Computed values

When Cs2V5O13 in I4mm (bands: r2scan) is calculated with r²SCAN, the width W of the frontier d bands is 0.59 eV, the strongest hopping in the frontier d bands is 0.070 eV and the spread of the frontier d orbitals' levels is 0.00 eV. When CdSnSbP in I2_12_12_1 is calculated with the study of doping limits (r²SCAN+rVV10, against HSE06's band edges), the p-type doping limit above the valence-band top is -0.13 eV, the n-type doping limit below the conduction-band bottom is -0.47 eV and the lower doping limit is -0.47 eV. When the (100) facet of galena (lead sulfide) in Fm-3m (atoms: as cut) is calculated with r²SCAN+rVV10, the semilocal ionisation energy is 4.33 eV and the semilocal electron affinity is 3.74 eV. Experimentally, PbS (Fm-3m) has an ionisation energy of 5 eV (photoemission threshold) and an electron affinity of 4.6 eV (300 K). We ran r²SCAN+rVV10 on La3Pt8Ga3 in Immm and found that its energy of formation is -0.9 eV per atom. When CdAsO2Cl in P21/m is calculated with r²SCAN+rVV10, the density-of-states mass of the electrons is 0.83 mₑ, the density-of-states mass of the holes is 2.76 mₑ, the electrons' least distance to the next band, among the states near their edge is 1.14 eV, the electron mass in the lightest direction is 0.50 mₑ, the electron mass in the heaviest direction is 1.37 mₑ and the distance from the electrons' edge to the other spin's is 0.00 eV. When Cs2Gd2Sb2Se9 in C2/m is calculated with r²SCAN+rVV10, the largest atomic moment is 7.00 μB, the magnetisation is 0.00 T and the lead of parallel spins over the best other order is -1 meV per magnetic atom. When GeMoO2 in R-3m is calculated with r²SCAN, the bulk modulus is 150 GPa. We ran r²SCAN on Tl2Ag2GeTe4 in Ibam and found that its energy of formation is -0.2 eV per atom.